Simulation summary

Compound  Symmetry  Theory  Remark  Result
Ag$_{3}$ZnF$_{6}$  P2$_{1}$/c  r2SCAN  -  valence-band separation E$_{v1}$ − E$_{v2}$ within the VBM spin channel 0.00 eV
GeSb$_{2}$Te$_{4}$  Pbam  r²SCAN+rVV10  -  energy separation between the two highest valence bands 0.00 eV
Y2Pt4AgGe3  P-4m2  r2SCAN  -  mean atomic volume 18.6 Å³ per atom
FeSnF$_{6}$  C2/m  r²SCAN+U  -  electron density-of-states effective mass 0.59 m₀; CB effective density of states at 300 K 1.1e+19 cm^-3; ΔE to next CB (same spin) 1.06 eV; m$_{h}$ 40 m₀; m*$_{DOS}$,h 18 m₀; valence band effective density of states N$_{v}$ at 300 K 1.8e+21 cm^-3
CaMnB$_{4}$  Cmmm  r2SCAN  -  mean atomic volume 9.7 Å³ per atom
CePr$_{5}$N$_{6}$  C2/m  r2SCAN  4f levels left out  calculated E$_{g}$ 0.00 eV
ErBi$_{2}$O$_{4}$Cl  P4/mmm  r2SCAN  -  energy separation between the two highest valence bands 0.66 eV
Mn$_{2}$Co$_{2}$Ni$_{2}$InAl  P$\bar{4}$m2  r2SCAN  -  C$_{11}$ 307 GPa; C$_{12}$ 49.7 GPa; C$_{13}$ 126 GPa; C$_{33}$ 232 GPa; C$_{44}$ 131 GPa; C$_{66}$ 56.9 GPa
FeNi$_{6}$Al  P4/mmm  r2SCAN  -  J$_{s}$ 0.85 T; spin polarization at the Fermi level -48 %
Sr$_{2}$Cu$_{4}$Ga$_{3}$Al  P$\bar{4}$m2  r2SCAN  -  Sr-4d N(E$_{F}$) per eV per Sr atom 0.57; Cu-3d N(E$_{F}$) per eV per Cu atom 0.12; Ga-4s N(E$_{F}$) per eV per Ga atom 0.050; Ga-4p N(E$_{F}$) per eV per Ga atom 0.67; Al-3p N(E$_{F}$) per eV per Al atom 0.51
Sc$_{3}$Co$_{2}$Sn$_{4}$  C2/m  r2SCAN  -  Sn 5p electron count per atom (filled states) 3.1; DOS-weighted average of E − E$_{F}$ over occupied Sn 5p states -3.03 eV
LaCuPuS$_{4}$  P$\bar{1}$  r2SCAN  -  hull distance 33 meV per atom; atomization energy per atom 5.01 eV per atom; density ρ 6.39 g/cm^3; energy of formation including the spin-orbit interaction -1.727 eV per atom
Fr2CuCr4O14·2H2O  P-1  r²SCAN+U  -  hull distance 0.0 meV per atom; density ρ 3.99 g/cm^3; energy of formation including the spin-orbit interaction -1.572 eV per atom
IrCu$_{8}$  I4/mmm  r2SCAN  -  shortest Cu–Cu bond length 2.49 angstrom; minimum Ir–Cu interatomic distance 2.56 angstrom
K$_{4}$NaI$_{5}$  R$\bar{3}$m  r²SCAN+rVV10  -  bulk-to-shear modulus ratio 1.97; longitudinal elastic wave velocity (v$_{l}$) 2.74 km s⁻¹; sound velocity v$_{T}$ (shear mode) 1.51 km s⁻¹; mean acoustic wave velocity 1.68 km s⁻¹; Debye temperature θ$_{D}$ 145 K; κ$_{L}$,min 0.27 W m-1 K-1
CsTlCO3  C2/m  r2SCAN  -  electric field gradient V$_{zz}$ at Cs 8.59 ×10²¹ V/m²; EFG asymmetry parameter η at the Cs site 0.59; modulus of the cesium nuclear quadrupole coupling e²Qq/h 0.712 MHz; highest Cs NQR frequency 0.147 MHz; electric field gradient V$_{zz}$ at Tl -13.1 ×10²¹ V/m²; EFG asymmetry parameter η at the Tl site 0.26